formula  space group  case  functional  remark  result
monoclinic Pd₁₁Si₄F₄  No. 4  spin-restricted  DFT-r2SCAN  -  volumetric mass density 6.87 g cm⁻³; E_coh per atom 4.67 eV/atom; Fermi-level density of states 0.323 per eV per atom
tetragonal Sc₂ZrFe₂Ru₄Sb₃  No. 139  -  DFT-PBEsol  the magnetic order is undecided  magnetic moment 0.0 μB/atom
triclinic VOF  No. 2  -  r2SCAN+U  the magnetic order is undecided  energy of the lowest non-ferromagnetic order relative to the ferromagnetic state -49 meV per magnetic atom
monoclinic Mo₄C  No. 4  -  DFT-r2SCAN  -  volumetric mass density 9.49 g cm⁻³; E_coh per atom 6.00 eV/atom; Fermi-level density of states 0.614 per eV per atom